1. TiSn3S8 [P3m1]: HSE06+D3(BJ) calculated energy gap 1.4 eV
2. SnGeCSi5 [P222]: TASK density of electronic states g(E) within roughly 0.2 eV on either side of the Fermi level 0.063 states/eV per atom
3. MnFe2PtNi2 [C2/m]: r²SCAN average volume per atom 13 Å³ per atom
4. NiFe [P42/mmc], Pmmm initial structure: r2SCAN+rVV10 (remark: doubtful: it includes the strain energy of another functional's geometry) ΔH_f -0.1 eV atom⁻¹